{"compound": "HfSnMoO6", "space_group": "P42nm", "method": "r²SCAN shifted to the HSE06 gap", "refractive index at 589 nm": 1.62}
{"compound": "Er2OBr3", "space_group": "C2/m", "method": "r²SCAN+rVV10 shifted to the HSE06 gap", "refractive index at 589 nm": 2.36}
{"compound": "TlBa3IrO6", "space_group": "R-3c", "method": "r²SCAN shifted to the HSE06 gap", "refractive index at 589 nm": 2.11}
{"compound": "Cs3AcF7", "space_group": "Cm", "method": "r²SCAN shifted to the HSE06 gap", "refractive index at 589 nm": 1.49}
{"compound": "Cs8Br3Cl4", "space_group": "C2/m", "method": "r²SCAN+rVV10 shifted to the HSE06 gap", "refractive index for 589 nm light polarised at an angle of 59° to the a-axis": 1.35, "refractive index along the b axis at 589 nm": 1.36, "refractive index at 14° from [001] at a wavelength of 589 nm": 1.38}
{"compound": "C20H5F5", "space_group": "P-1", "method": "r²SCAN+rVV10 shifted to the HSE06 gap", "refractive index for 589 nm light polarised at an angle of 33° to the a-axis": 1.56, "refractive index at 47° from [001] at a wavelength of 589 nm": 1.79, "index of refraction at 589 nm along a principal axis tilted 36° from b": 4.64}
{"compound": "NiPS4", "space_group": "P-1", "method": "r²SCAN+rVV10 shifted to the HSE06 gap", "refractive index at 589 nm": 2.21}
{"compound": "Sr3CuRhO6", "space_group": "C2/c", "method": "r²SCAN shifted to the HSE06 gap", "refractive index at 589 nm": 1.51}
{"compound": "C18H14O2S2", "space_group": "P-1", "method": "r²SCAN+rVV10 shifted to the HSE06 gap", "refractive index at 589 nm": 1.42}
{"compound": "BaCa2F7", "space_group": "C2/m", "method": "r²SCAN shifted to the HSE06 gap", "refractive index at 589 nm": 0.99}
{"compound": "CuMnP2S6", "space_group": "C2", "method": "r²SCAN+rVV10 shifted to the HSE06 gap", "refractive index at 589 nm": 1.14}
{"compound": "BaFeAsF", "space_group": "P4/nmm", "method": "r²SCAN shifted to the HSE06 gap", "ordinary refractive index at 589 nm": 3.53, "refractive index along the c axis at 589 nm": 2.63}
{"compound": "VF3", "space_group": "C2/c", "method": "r²SCAN+U shifted to the HSE06 gap", "589 nm index of refraction with vibration direction approximately normal to (100)": 1.67}
{"compound": "NiTiAsO6", "space_group": "P-31c", "method": "r²SCAN+U shifted to the HSE06 gap", "refractive index at 589 nm": 1.53}
{"compound": "C18H4Cl4N4S4", "space_group": "P-1", "method": "r²SCAN+rVV10 shifted to the HSE06 gap", "refractive index at 589 nm": 3.08}
{"compound": "TcOF3", "space_group": "P2_12_12_1", "method": "r²SCAN shifted to the HSE06 gap", "refractive index at 589 nm": 2.31}
{"compound": "AuV2O6", "space_group": "Ibam", "method": "r²SCAN+U shifted to the HSE06 gap", "refractive index at 589 nm": 1.95}
{"compound": "Cs(O2)4", "space_group": "Immm", "method": "r²SCAN+rVV10 shifted to the HSE06 gap", "refractive index at 589 nm": 4.17}
{"compound": "KNa2CuF8", "space_group": "P-1", "method": "r²SCAN shifted to the HSE06 gap", "refractive index at 589 nm": 1.29}
{"compound": "Fe3(AsO4)2(O2)4", "space_group": "P-1", "method": "r²SCAN+U shifted to the HSE06 gap", "index of refraction at 589 nm along a principal axis tilted 24° from b": 1.77, "refractive index for 589 nm light polarised at an angle of 31° to the a-axis": 2.05, "refractive index at 46° from [001] at a wavelength of 589 nm": 2.08}
{"compound": "KCu2(SO4)2(OH)2", "space_group": "C2/m", "method": "r²SCAN shifted to the HSE06 gap", "refractive index at 23° from [001] at a wavelength of 589 nm": 1.78, "refractive index for 589 nm light polarised at an angle of 50° to the a-axis": 2.24, "index of refraction at 589 nm along a principal axis tilted 11° from b": 3.05}
{"compound": "NaCoCl4", "space_group": "P-1", "method": "r²SCAN+U shifted to the HSE06 gap", "index of refraction at 589 nm along a principal axis tilted 20° from b": 2.04, "refractive index for 589 nm light polarised at an angle of 41° to the a-axis": 2.17, "refractive index at 29° from [001] at a wavelength of 589 nm": 2.38}
{"compound": "Tl2VCl6", "space_group": "I4/mmm", "method": "r²SCAN+U+rVV10 shifted to the HSE06 gap", "ordinary refractive index at 589 nm": 2.41, "refractive index along the c axis at 589 nm": 2.50}
{"compound": "Cs2CuAuBr2Cl4", "space_group": "I4/mmm", "method": "r²SCAN+rVV10 shifted to the HSE06 gap", "refractive index at 589 nm": 1.41}
{"compound": "SnNTe", "space_group": "P2_1/c", "method": "r²SCAN+rVV10 shifted to the HSE06 gap", "refractive index at 589 nm": 2.68}
{"compound": "Ba2OsOF6", "space_group": "Cc", "method": "r²SCAN shifted to the HSE06 gap", "refractive index at 589 nm": 2.57}
{"compound": "Fr2CoCrS4", "space_group": "Fddd", "method": "r²SCAN+rVV10 shifted to the HSE06 gap", "refractive index along the a axis at 589 nm": 2.36, "refractive index along the b axis at 589 nm": 2.03, "refractive index along the c axis at 589 nm": 2.15}
{"compound": "lithium iron(II) chloride (Li2FeCl4)", "space_group": "Cmmm", "method": "r²SCAN+U shifted to the HSE06 gap", "refractive index along the a axis at 589 nm": 1.78, "refractive index along the b axis at 589 nm": 1.81, "refractive index along the c axis at 589 nm": 1.81}
{"compound": "CuPdCl4", "space_group": "P-1", "method": "r²SCAN+rVV10 shifted to the HSE06 gap", "index of refraction at 589 nm along a principal axis tilted 35° from b": 2.24, "refractive index at 4° from [001] at a wavelength of 589 nm": 2.51}
{"compound": "LaFeAsO", "space_group": "P4/nmm", "method": "r²SCAN shifted to the HSE06 gap", "ordinary refractive index at 589 nm": 4.73, "refractive index along the c axis at 589 nm": 3.10}
{"compound": "Ag7AlF12", "space_group": "P-1", "method": "r²SCAN shifted to the HSE06 gap", "refractive index at 589 nm": 1.33}
{"compound": "LiCu2F4", "space_group": "P2_1/m", "method": "r²SCAN shifted to the HSE06 gap", "refractive index at 589 nm": 1.00}